When AgCuAl₂O₄ in P-6m2, no. 187 is calculated with DFT-HSE06, the volume is 10 Å³ per atom.
When Fe₂CoNiSb₈ in P-1, no. 2 is calculated with DFT-r2SCAN, the volume is 21 Å³ per atom.
When KCuPtS3 in Cmcm is calculated with DFT-HSE06, the calculated band gap is 0.2 eV.
When PbY₈Ta₃O₂₁ in C2, no. 5 is calculated with r2SCANh, the formation energy is -3.5 eV per atom.
When Pb15RhS32 in I4 is calculated with DFT-HSE06, the largest atomic moment is 0.23 μB and the magnetisation is 0.01 T.
We ran r2SCAN+U on CoGe₄O₁₀ in P4₂/mnm, no. 136 and found that its magnetic moment is 0.0 μB per atom.
We ran r2SCAN+U on spinel Fe₂GeO₄ and found that its magnetic moment is 0.0 μB per atom.
When the (010) surface of Ca3CuAu6Ge4 in Imm2 is calculated with DFT-r2SCAN, the work function is 3.5 eV.
We ran r2SCAN+rVV10 on AgMgBeAlTe4 in I-4 and found that its shear modulus is 20 GPa and its Young's modulus is 53 GPa.
We ran DFT-r2SCAN on KMo4C14S8 in P3 and found that its volume is 16 Å³ per atom.
We ran DFT-r2SCAN on the (11-2) Rh₇In₃ surface in C2/m, no. 12 and found that its adsorption energy of H by r2SCAN is -0.80 eV, its adsorption energy of S by r2SCAN is -2.29 eV and its adsorption energy of H less that of S by r2SCAN is 1.49 eV.
When Y₂Ge₃ in Fmmm, no. 69 is calculated with DFT-r2SCAN, the volume is 22 Å³ per atom.
When Ca4P2I in R-3m is calculated with r2SCAN+rVV10, the bulk modulus is 28 GPa.
When Ni₃Mo₄O₁₅ in P-1, no. 2 is calculated with r2SCAN+U+rVV10, the shear modulus is 49 GPa and the Young's modulus is 129 GPa.
When SrNdAlGeO₆ in P4₂/m, no. 84 is calculated with DFT-r2SCAN, the density is 6.57 g/cm³ and the energy above competing phases is 26 meV/atom.
We ran r2SCAN+rVV10 on Re₃Si₄Te₃ in Im-3m, no. 229 and found that its density is 9.66 g/cm³, its energy above competing phases is 371 meV/atom and its cohesive energy is 5.02 eV/atom.